First-principles data

DFT-r2SCAN gives Ag(Cd) (next to 1 Se and 3 Te) in Cd2Hg2SeTe3 (space group #6) (1 in 8) a lattice constant a of 7.921 Å, a lattice constant b of 4.536 Å, a lattice constant c of 7.918 Å, a mean distance from the doped site to its 4 nearest neighbours of 2.737 Å and a change in volume per atom of -0.904 %.
r²SCAN+D3(BJ) gives Au2SeCl2 (space group #2) a theoretical smallest direct gap of 0.984 eV.
PBEsol+DMFT gives La2Ni2O5 (space group C2/c) a largest lasting moment of a d shell in the paramagnet of 1.821 μB and a largest instantaneous moment of a d shell of 1.874 μB.
DFT-HSE06 gives InAlPAs (space group #25) a theoretical band gap of 1.9 eV.
DFT-PBEsol gives Sb(Se) in a sheet of InGaSeTe (1 in 9) (remark: doubtful) a work function of 5.5 eV.
MACE-MPA-0 (machine-learned potential) gives Zr6Ni2LiCu3Al6 (space group P-6) a formation energy of -0.5 eV per atom.
DFT-r2SCAN gives W5Mo2C7 (space group #187) a lattice constant a of 2.916 Å and a lattice constant c of 19.84 Å.
DFT-r2SCAN predicts that Zr(Sc) in LiSc2RuO6 (space group #14) (1 in 8) (remark: not the ground state) has a lattice constant a of 5.022 Å, a lattice constant b of 5.327 Å, a lattice constant c of 9.051 Å, a mean distance from the doped site to its 6 nearest neighbours of 2.140 Å and a change in volume per atom of 0.275 %.
r²SCAN+SOC predicts that La5P4S (space group #139) (remark: doubtful: it includes the strain energy of another functional's geometry) has a formation energy of -2.0 eV per atom.
DFT-r2SCAN predicts that the (11-20) surface of CsCaSbCl6 (space group P312) (10.5 Å film) has an electron affinity of 3.5 eV.
DFT-PBEsol gives a neutral In vacancy in FeNi2InC (space group P4/mmm) (30-atom cell) (remark: not the ground state; doubtful) a density of states within about 0.4 eV of the Fermi level of 0.724 states/eV per atom.
DFT-HSE06 predicts that Vac(Se)^{0} (site 1 of 3) in Sc6PtSe5 (space group #12) (36-atom cell, from the pure elements) (remark: doubtful: it includes the strain energy of another functional's geometry) has a formation energy of 4.4 eV.
DFT-PBEsol gives Br(Te) (site 2 of 4) in Cd4ZnSTe4 (space group #8) (1 in 12) (remark: doubtful) a substitution energy of 0.3 eV.
BEEF-vdW predicts that Cu(As) in Ag3AsO4 (space group #218) (1 in 4) has a density of states within about 0.4 eV of the Fermi level of 0.601 states/eV per atom, a net spin moment of the cell of 0.002 μB and a largest spin moment on one atom of 0.001 μB.
DFT-r2SCAN gives Rb2H2SeO2Cl4 (space group #36) a theoretical widest gap near the Fermi level of 3.123 eV and a theoretical gap between filled and empty levels of 3.123 eV.
DFT (LDA) predicts that Fe substituting for Co in MgCo2P2 (space group I4/mmm) (1 in 10) (remark: doubtful: it includes the strain energy of another functional's geometry) has a substitution energy of -0.1 eV.
DFT (LDA) predicts that a (100)-oriented RbCuO2 surface (space group #63) (12.1 Å film) has an electron affinity of 3.5 eV.
WC predicts that Ti(V)^{0} in a sheet of TiV2Se6 (27-atom cell) has a work function of 5.4 eV.
SCAN+rVV10 predicts that Rh substituting for Sb (site 1 of 3) in hexagonal Sb2Te (space group P-3m1) (1 in 24) has a density of states within about 0.4 eV of the Fermi level of 0.370 states/eV per atom.
DFT-HSE06 predicts that Fe2P2O7 (space group #12) (remark: doubtful: the run may have ended in a false, metastable or unconverged electronic or spin state) has a theoretical band gap of 0.9 eV.
PET-OMat-S (machine-learned potential) gives Ti(Hf)^{0} in HfTiN (space group #12) (36-atom cell, from the pure elements) a formation energy of 0.1 eV.
SevenNet-0+D3(BJ) (machine-learned potential) gives Bi(Sb)^{0} (next to 3 Se and 3 Te) in Bi4Sb2Se3Te6 (space group #156) (60-atom cell, from the pure elements) a formation energy of -0.3 eV.
DFT-HSE06 predicts that the (110) surface of TaW2Mo (space group Fm-3m) (9.0 Å film) (remark: doubtful: it includes the strain energy of another functional's geometry) has a surface energy of 3.4 J/m².
HISS+SOC predicts that a (110)-oriented TaRu3Al2 surface (space group #123) (6.5 Å film) (remark: doubtful) has a density of states within about 0.2 eV of the Fermi level of 0.469 states/eV per atom.
DFT-r2SCAN predicts that CsSiTe3 (space group #9) has a lattice constant a of 8.556 Å, a lattice constant b of 14.15 Å and a lattice constant c of 13.59 Å.
DFT-HSE06 predicts that Cu4ZnCdSn2S8 (space group C2) has a density of 4.606 g/cm³, a mean distance to the nearest neighbour of 2.357 Å, a lattice constant a of 7.771 Å, a lattice constant b of 11.04 Å, a lattice constant c of 7.779 Å and a β of the conventional cell of 90.01 °.
DFT-PBEsol gives a (11-20)-oriented VFeSb surface (space group #194) (8.7 Å film) (remark: doubtful) a work function of 4.5 eV.
DFT-HSE06 gives a (100)-oriented Sc2In3GaN6 surface (space group #12) (9.6 Å film) an ionization potential of 4.5 eV.
PBEsol+U predicts that H(i)^{0} in BeP2 (space group #14) (24-atom cell) has a theoretical widest gap near the Fermi level of 0.881 eV and a theoretical gap between filled and empty levels of 0.000 eV.
GFN1-xTB (tight binding) predicts that Re(Nb) in 1T-NbSe2 (1 in 9) (remark: doubtful: it relaxed to a cell whose proportions differ from the given one's by over 8%) has a density of states within about 0.4 eV of the Fermi level of 0.891 states/eV per atom.
DFT-HSE06 gives a (100)-oriented MgLa2Y surface (space group #12) (7.8 Å film) a density of states within about 0.2 eV of the Fermi level of 1.112 states/eV per atom.
DFT-HSE06 predicts that a (100)-oriented LaRhGa surface (space group #129) (4.3 Å film) has a density of states within about 0.2 eV of the Fermi level of 0.837 states/eV per atom.